Simulation summary

Compound & Space group & Case & Method & Remark & ⁶¹Ni anisotropic hyperfine interaction constant b (A$_∥$ = a + 2b) [MHz] \\
\hline
anatase titanium dioxide & I4$_1$/amd, No. 141 & Ni replacing Ti, charge -1, spin 1/2, about D2d symmetry, nucleus: Ni with 6 O at 1.85 to 1.99 Å, part of the defect and with the most spin & PBEsol on HSE06 geometries & transition-metal guests' couplings missed their lab check; the orbital term is left out, and may be large & 67.8 \\
zinc-blende SiGe & F$\bar{4}$3m, No. 216 & Ni replacing Si, an ordered alloy, charge -2, spin 1, about C3v symmetry, nucleus: Ni with 4 Ge at 2.33 Å, part of the defect and with the most spin & DD-PBE0 on HSE06 geometries & transition-metal guests' couplings missed their lab check; the orbital term is left out, and may be large & 12.4 \\
alpha-Al2O3 & R-3c & interstitial Ni, charge +3, spin 1/2, about Ci symmetry, nucleus: Ni with 6 O at 1.85 to 1.98 Å and 2 Al at 2.27 to 2.28 Å, part of the defect and with the most spin & PBEsol on HSE06 geometries & transition-metal guests' couplings missed their lab check; the orbital term is left out, and may be large & -65.8 \\